Calculated properties

With r2SCAN with a full core hole, we obtain for an O atom (neighbours Ga at 1.92 Å (which has 4 O), Zn at 1.97 Å (4 O), In at 2.13 Å (5 O), Zn at 2.25 Å (5 O); 2.48 Å from the defect) at an O vacancy (charge 0; the missing O was bonded to 3 In and 1 Ga; nearest metals Ga at 1.8 Å, In at 2.0 Å, In at 2.3 Å, In at 2.6 Å and Ga at 3.6 Å) in non-crystalline InGaZnO4 (1 eV broadening applied, energy calibrant: measured ZnO peak) (remark: such values missed their lab check; a learned potential made the glass; it may ionize in a larger cell) an O K-edge XANES onset energy at σ = 0.25 Mb of 531.58 eV, an E_centroid (O K-edge XAS, 528–548 eV) of 538.65 eV, a 1st peak energy in O K-XANES (of 3 peaks) of 532.7 eV, an absorption peak position E_peak at the O K edge (peak 2 of 3) of 534.4 eV and an energy position of peak 3 of 3 in the O K-edge absorption spectrum of 540.3 eV.
With LAK on r2SCAN geometries, we obtain for an O atom (bonded to 2 Ga; 3.07 Å from the defect) at an O vacancy holding one H (charge +1; as H on metal; the missing O was bonded to 4 Ga; nearest metals Ga at 1.8 Å, Ga at 2.1 Å, Ga at 2.2 Å, Ga at 2.3 Å and Ga at 3.4 Å) in non-crystalline Ga2O3 (remark: such values missed their lab check; a learned potential made the glass) a ¹⁷O C_Q of 4.46 MHz.
Calculations on an O atom (neighbours Zn at 2.05 Å (which has 4 O), In at 2.13 Å (5 O), In at 2.13 Å (5 O), In at 2.14 Å (6 O); 2.67 Å from the defect) at an O vacancy (charge 0; the missing O was bonded to 3 In and 1 Zn; nearest metals Zn at 1.9 Å, In at 2.1 Å, In at 2.2 Å, In at 2.7 Å and Zn at 3.3 Å) in amorphous In-Zn-O with In:Zn = 1:1 with r2SCAN (remark: such values missed their lab check; a learned potential made the glass; the structure isn't a minimum in HSE06; it may ionize in a larger cell) yield a ¹⁷O C_Q of -3.41 MHz and an electric field gradient asymmetry parameter of 0.66.
With B2GP-PLYP-D3(BJ)//ωB97X-D3(BJ), we obtain for gaseous InMe2(OSiH3) (name: dimethyl(siloxo)indium) (remark: not checked against measurements) a vertical ionization energy of 9.59 eV, an adiabatic ionisation energy of 8.70 eV, an AEA of 0.72 eV and a vertical detachment energy of the anion of 1.68 eV.
With RPBE//PBE0-D3(BJ), we obtain for the gas-phase reaction BHBr2 → BHBr + Br (remark: not checked against measurements) a reaction enthalpy at 298 K of 400.5 kJ mol⁻¹.
Calculations on the reactant complex of the gas-phase abstraction Ir(MeCp)(chd) + H → Ir(cyclo[C(CH2)CHCHCHCH])(chd) + H2 (doublet; chd: 1,3-cyclohexadiene) with ωB97X-D3(BJ) yield a ΔS with respect to the free reactants at 298 K and 1 bar of -52.9 J/(mol K), a Σq_Hirshfeld (atoms of reactant 1) of -0.01 e and a net spin population on the first reactant fragment of 0.01.
Calculations on interstitial O in amorphous In-Ga oxide (In:Ga = 1:5) (at a site where it rests at charge 0 as a peroxide ion, with O bonded to Ga at 1.88 Å, Ga at 1.96 Å, and O bonded to Ga at 1.87 Å) with HSE06 (relaxed in HSE06) (remark: a learned potential made the glass; not checked against measurements, and a related check on crystals missed; the RPA puts such levels lower in energy; one site in one model) yield an E_c − ε(2−/0) of 1.21 eV.
Calculations on gaseous RhH(CH3)Cp with ωB97X-D3(BJ) yield a molecular dipole moment of 2.26 D.
Calculations on the cobalt–tin neutral-atom pair in isolation (pair energy minus the sum of the isolated-atom energies, lowest state found) with scalar-relativistic ωB97M-V (remark: not checked against measurements) yield an interatomic potential at 0.3 Å of 8479.2 eV, an interatomic potential at 0.35 Å of 5716.1 eV, an interatomic potential at 0.4 Å of 3986.3 eV, an interatomic potential at 0.45 Å of 2878.0 eV, an interatomic potential at 0.5 Å of 2078.6 eV and an interatomic potential at 0.6 Å of 1099.8 eV.
Calculations on Al_Hf at the 180° domain wall on (010) in polar orthorhombic Hf0.5Zr0.5O2 (space group Pca2_1) (for a defect in the -1 charge state at (0, 0, 0) of the nonpolar parent cell, one per 53 Å² of Pbca-like wall, tetragonal distortion inverted, polar layers in registry, cation layers alternating along c) with r2SCAN on r2SCAN+rVV10 geometries (remark: not checked against measurements; uncorrected for its images' field, which can attract the wall) yield a domain-wall binding energy of the defect (positive = bound) of 0.003 eV and an absolute value of the defect energy difference between the two domains of 0.014 eV.
Calculations on the orthorhombic antipolar polymorph of HfO2 with Pbca symmetry (in-plane cell vectors of the polar phase's (101) plane scaled by +2% biaxial strain, own orientation of lowest energy) with r2SCAN+rVV10 yield an average volume per cation of 33.75 Å3 and a mean of the two in-plane normal stresses (positive in tension) of 8.8 GPa.
Calculations on an ordered monolayer of the phosphonic acid C10H6F17O3P (R-PO(OH)2 → RPO3* + H2, R = 1H,1H,2H,2H-perfluorodecyl) on bare Mo(110) (2.38 molecules per nm², 1 per cell) with rev-vdW-DF2 (remark: not checked against measurements) yield a per-molecule reaction energy ΔE_r (from the uncoated surface and gaseous reactant, ΔE_r < 0 favorable) of -3.85 eV, a monolayer formation energy per unit area from the uncoated surface and the gas (negative if favourable) of -9.2 eV/nm² and a substrate work function before coating of 4.84 eV.
With B2GP-PLYP-D3(BJ)//ωB97X-D3(BJ), we obtain for the gas-phase dissociative ionization e⁻ + SeH(SMe) → SeH + SMe⁺ + 2 e⁻ (remark: not checked against measurements) a thermochemical reaction threshold ΔE(0 K) of 11.41 eV.
Calculations on MoCl3(OH)2(H2O)⁻ (aq) (octahedral triplet, two unpaired electrons) with ωB97M-V/SMD//B3LYP-D4 with no outer waters yield an E_HOMO of -8.509 eV, an E_LUMO (possibly a diffuse state) of -0.253 eV, an implicit-solvent free energy of solvation of -251.8 kJ mol⁻¹ and a dipole moment (origin at the center of mass) of 5.64 D.
Calculations on (tert-butyl)phosphine adsorbed on adsorbate-free Si(100) with p(2×2) dimer buckling (1.18 nm² periodic slab model) with HSE06-D3(BJ)//r2SCAN+rVV10 (remark: not checked against measurements) yield a molecular adsorption energy (negative if bound) of -2.00 eV.
Calculations on Ce on Zr's site in monoclinic ZrO2 (P21/c) with r2SCAN yield a number of unpaired electrons in the +2 charge state of 0.0, a number of unpaired electrons in the 0 charge state of 0.0, a number of unpaired electrons in the -1 charge state of 1 and a Ce local moment for q = -1 (PAW sphere) of 0.89 μB.
With r2SCAN with half a core hole, we obtain for an O atom (neighbours Zn at 1.97 Å (which has 4 O), Zn at 2.04 Å (5 O), In at 2.11 Å (5 O), In at 2.18 Å (6 O)) in amorphous In-Ga-Zn oxide (In:Ga:Zn = 2:1:2) (defect-free, quenched sample 4, 1 eV broadening, energy scale calibrated to ZnO's measured peak) (remark: such values missed their lab check; a learned potential made the glass) an O K-edge XANES onset energy at σ = 0.25 Mb of 531.97 eV, an E_centroid (O K-edge XAS, 528–548 eV) of 538.76 eV, a 1st peak energy in O K-XANES (of 2 peaks) of 534.5 eV and an absorption peak position E_peak at the O K edge (peak 2 of 2) of 538.2 eV.
With ωB97X-D3(BJ), we obtain for the gas-phase MoOF4···B(OH)(OSiH3)2 reactant complex leading to MoO(OB(OSiH3)2)F3 + HF (singlet; second reactant: a molecular model of boron's hydroxyl; surface modeled: silica) a length of the Mo–F bond that is cleaved in the reaction of 1.85 Å, a MBO(Mo–F) for the bond broken during the reaction of 0.89, a length of the H–O bond that is cleaved in the reaction of 0.97 Å, a MBO(H–O) for the bond broken during the reaction of 0.87, a Mo–O distance (bond formed in the reaction) of 2.40 Å and a Mayer bond index of the Mo-O bond that the reaction creates of 0.20.
Calculations on NiSrGe (Pnma, no. 62) (r2SCAN-optimized geometry with lattice parameters b < a < c) with HSE06 yield a Sharvin conductance per unit area through the (001) plane of 0.241 ×10¹⁵ S/m², a Sharvin conductance per unit area through the (100) plane of 0.166 ×10¹⁵ S/m², a Sharvin conductance per unit area through the (010) plane of 0.235 ×10¹⁵ S/m², a Sharvin conductance per unit area through the (110) plane of 0.230 ×10¹⁵ S/m², a Sharvin conductance per unit area through the (101) plane of 0.171 ×10¹⁵ S/m² and a Sharvin conductance per unit area through the (011) plane of 0.256 ×10¹⁵ S/m².
With HSE06 ΔSCF on r2SCAN geometries, we obtain for a vacancy of Sn next to interstitial H in alpha-SnO (P4/nmm) (charge -1, atom: O with 3 Sn at 2.10 to 2.13 Å, 2.5 Å from the defect) (remark: such values missed their lab check) an O 1s core-level binding energy shift from the defect-free crystal of -0.59 eV.
With r2SCAN, we obtain for a Cu substitutional on C (Cu_C) in MoC (P-6m2, no. 187) (remark: not checked against measurements) an E_sol(Cu), μ_Cu = E_bulk(Cu), μ_C = E(diamond) of 5.65 eV.
With PBEsol, we obtain for Ag2Sr (Imma, no. 74) (r2SCAN-relaxed structure, a < b < c) a Sharvin conductance per unit area through the (001) plane of 0.408 ×10¹⁵ S/m², a Sharvin conductance per unit area through the (100) plane of 0.435 ×10¹⁵ S/m², a Sharvin conductance per unit area through the (010) plane of 0.347 ×10¹⁵ S/m², a Sharvin conductance per unit area through the (110) plane of 0.442 ×10¹⁵ S/m², a Sharvin conductance per unit area through the (101) plane of 0.437 ×10¹⁵ S/m² and a Sharvin conductance per unit area through the (011) plane of 0.382 ×10¹⁵ S/m².
Calculations on the gas-phase dissociative electron attachment e⁻ + HfCl3(OEt) → HfCl3⁻ + OEt with B2GP-PLYP-D3(BJ)//ωB97X-D3(BJ) (remark: not checked against measurements; a structure keeps a stray imaginary mode) yield a thermochemical reaction threshold ΔE(0 K) of 4.17 eV.
Calculations on a short-circuited W(110)/HfO2(001)/W(110) capacitor with a monoclinic (P21/c) film (8 cation planes thick, clamped to the polar phase's lattice, twofold axis a along the polar phase's long axis, bcc W strained to fit the film, abrupt single-domain model) with PBEsol with a finer k-mesh on r2SCAN+rVV10 geometries (remark: not checked against measurements) yield a relative energy (same capacitor with a polar film = 0) of -10 meV per formula unit.
Calculations on C2H2 adsorbate on non-crystalline SiO2 with an areal density of 4.1 OH groups per nm² (coverage 0.69 per nm², reacted: 1 of its C on 1 O, 1 of its C on 1 Si, inserted into a surface bond, and in the surface 1 Si-O bond opened) with HSE06-D3//r2SCAN+rVV10 (remark: the same calculation in r2SCAN+rVV10 missed its lab check; one small patch, and a learned potential made the glass; the surface is metastable, as it has a lower form; other products may be lower) yield a reactive chemisorption energy, gas-phase reference (negative = exothermic) of -1.47 eV.
Calculations on an O vacancy with added F near the interface of amorphous Al2O3 on amorphous InGaZn4O7 (0.1 Å into the amorphous Al2O3 from interface 1) with HISS (remark: one site in one model; not checked against measurements) yield an E_bind of F (isolated-atom reference, positive = stable against loss of the atom), same charge +1 with and without the atom of 6.82 eV and a fluorine binding energy (positive when bound, relative to the free atom) for E_F at the bottom of the conduction band of amorphous InGaZn4O7 of 6.27 eV.
Calculations on SiH(NMe2)3 adsorbed on a free monolayer of MoS2 (associative (non-dissociative) adsorption at 0.72 nm⁻²) with r2SCAN+rVV10 (remark: not checked against measurements) yield an electronic adsorption energy ΔE_ads, exothermic negative of -0.59 eV.
Calculations on an interstitial H atom (H_i) in 2H-WS2 (2H polytype, at the measured lattice, charge +1, D3h symmetry, local vibrational mode: the 3rd highest of 3, mostly of atoms other than the defect's H, in a phonon gap) with HSE06 (remark: its lab check passed, but had no case like this) yield a harmonic vibrational frequency of 207 cm-1.
With PBEsol ΔSCF on r2SCAN+rVV10 geometries, we obtain for a Cl atom (bonded to Cl, and to N of the surface) of intact adsorbed Cl2 on NH2/NH-terminated a-Si3N4 (4.3 NH2 nm⁻², 4.3 NH nm⁻²) (surface concentration Γ = 0.86 nm⁻²) (remark: its lab check passed, but had no case like this; one small patch, and a learned potential made the glass; the surface is metastable, as it has a lower form; less sure, as electrons probably drifted into a level that the hole pulls down) a binding energy E_b of the chlorine 2p3/2 level with respect to the vacuum level of the surface without adsorbates (calibrated to one measured line) of 203.59 eV.
Calculations on the reaction O(g) → O(surface) on O-modified H:Si0.5Ge0.5(100)-(2×1) (6.5 O adsorbed per nm², initially one H per dimer atom) (in-plane supercell area: 1.23 nm2) with HSE06//r2SCAN+rVV10 (remark: r2SCAN+rVV10 missed its lab check on metals; a rebuilt layer, which a real surface needn't reach; one random arrangement of the alloy) yield a mean ΔE_rxn from zero up to this coverage of -6.35 eV.
With r2SCAN-D4//PBE0-D3(BJ), we obtain for the gas-phase reaction W(nPr)F5 → WF5 + nPr a BDE at 298 K of 204.3 kJ mol⁻¹.
Calculations on Al(Me-amd)I adsorbed on Al/Sc-terminated Al3Sc(111) (Me-amd: N,N'-dimethylacetamidinate) with RPBE//rev-vdW-DF2 (remark: the same calculation in rev-vdW-DF2 missed its lab check) yield a formation energy relative to Al(s), CH4(g), NH3(g), HI(g) and H2(g) of 2.93 eV.